{"compound": "Sc2C (scandium carbide)", "space_group": "R-3m", "method": "HSE", "remark": "doubtful: the average over energy may be far from the value at the Fermi level itself, and can even change the other way", "mean density of states in a window of roughly ±0.4 eV centred on EF [states/eV per atom]": 0.321}
{"compound": "Ru-Pt compound RuPt", "space_group": "P4/nmm", "system": "(110) surface, 7.6 Å thick layer", "method": "r²SCAN", "mean density of states in a window of roughly ±0.2 eV centred on EF [states/eV per atom]": 1.131}
{"compound": "MgZrTiO5 (magnesium zirconium titanium oxide)", "space_group": "Cmc2_1", "system": "Sc dopant on a Ti site (ScTi), 1 of 6 replaced", "method": "Hartree-Fock", "total magnetic moment per cell [μB]": 1, "maximum local spin moment [μB]": 0.902}
{"compound": "TaW2CrN4 (tantalum tungsten chromium nitride)", "space_group": "P1", "system": "neutral W vacancy (VW) (site 2 of 2), supercell size: 32 atoms, reference: pure elements", "method": "HSE", "remark": "doubtful: it includes the strain energy of another functional's geometry", "E_f [eV]": -1.29}
{"compound": "AlB2-type VB2(10-11) surface", "space_group": "P6/mmm", "system": "11.7 Å thick layer", "method": "HSE", "mean density of states in a window of roughly ±0.2 eV centred on EF [states/eV per atom]": 0.230}
{"compound": "InSnI3 (indium tin iodide)", "space_group": "C2/m", "system": "(001) surface, 11.6 Å thick layer", "method": "r²SCAN", "E_vac − E_CBM [eV]": 3.59}
{"compound": "SrSn2Te3 (strontium tin telluride)", "space_group": "Pmc2_1", "method": "r²SCAN", "lattice parameter a [angstrom]": 4.354, "b [angstrom]": 11.89, "c-axis lattice parameter [angstrom]": 7.979}
{"compound": "Zn3S2Te", "space_group": "Imm2", "method": "r²SCAN", "remark": "doubtful", "directionally averaged hole effective mass (harmonic mean) [m_0]": 0.510}
{"compound": "Ca2LaBiO6 (calcium lanthanum bismuth oxide)", "space_group": "R-3", "method": "WC", "remark": "doubtful: it includes the strain energy of another functional's geometry", "ΔEf [eV per atom]": -2.43}
{"compound": "AgNCO", "space_group": "P21/m", "system": "Ru substituting for Ag, 1 in 8", "method": "r2SCAN+rVV10", "lattice parameter a [angstrom]": 3.256, "b [angstrom]": 6.012, "c-axis lattice parameter [angstrom]": 5.694, "average distance from the dopant site to its 2 nearest neighbors [angstrom]": 2.073, "per-atom volume change ΔV/V0 [%]": -1.028}
{"compound": "LaNiGe2 (lanthanum nickel germanide)", "space_group": "Pnma", "system": "(001) surface, 10.5 Å thick layer", "method": "HSE", "remark": "doubtful: it includes the strain energy of another functional's geometry", "surface energy γ [J m⁻²]": 1.25}
{"compound": "Sr-Pd compound Sr2Pd", "space_group": "I4/mcm", "system": "(101) surface, 5.1 Å thick layer", "method": "r2SCAN+SOC", "mean density of states in a window of roughly ±0.2 eV centred on EF [states/eV per atom]": 0.537}
{"compound": "SnPt2Se6 (tin platinum selenide)", "system": "ultrathin sheet", "method": "HSE", "ionization potential [eV]": 6.31}
{"compound": "ScK2SbTe4", "space_group": "P2/m", "method": "HSE", "ΔEf [eV per atom]": -1.02}
{"compound": "Zn5CdS4Te2", "space_group": "P3m1", "system": "neutral S vacancy (VS) (site 2 of 4), supercell size: 36 atoms, reference: pure elements", "method": "r²SCAN", "E_f [eV]": 4.04}
{"compound": "scheelite HfGeO4", "system": "Li dopant on a Ge site (LiGe), 1 of 8 replaced", "method": "DSH", "computed widest gap in the density of states around EF [eV]": 3.525, "computed energy gap between occupied and unoccupied states [eV]": 0.000, "total magnetic moment per cell [μB]": 3, "maximum local spin moment [μB]": 0.592}